formula	space group	system	theory	remark	result	experimental value
the reaction SiCl4* → SiCl3* + Cl* on Si-terminated TaSi2(10-12)	-	-	optB88-vdW//rev-vdW-DF2	the same calculation in rev-vdW-DF2 missed its lab check	activation barrier from the adsorbed reactant 0.54 eV; energy of the transition state relative to the gas-phase reactant 0.02 eV	-
a-SiO<sub>2</sub>-coated a-InGaZnO<sub>4</sub> (model structure 2)	-	O atom (bonded to 3 Si at 1.75 to 1.88 Å; 4.6 Å from the defect's centre; 4.8 Å into the amorphous SiO2 from the interface) at an O vacancy (charge +2; 4.4 Å into the amorphous SiO2 from the interface) in a stack	HSE06 ΔSCF	atoms' shifts narrowly missed their lab check; one small model of the interface; not converged with the cell's size	core-level O 1s binding-energy shift (relative to the same atom without the defect) 2.98 eV	-
Nb	Im-3m, no. 229	isolated [111] nanowire with a diameter of 0.57 nm, made, 4 atoms/cell	RPBE on rescaled r2SCAN geometries	this method missed its lab check on elements' work functions	work function 3.62 eV	-
Co	P63/mmc	(11-24) surface, unreconstructed, vicinal to (0001)	GGA-PBEsol	not checked against measurements	surface energy 3.09 J/m²	Co (phase not stated): mean surface energy 2.282 J/m² (high temperature, printed temperature unit doubtful)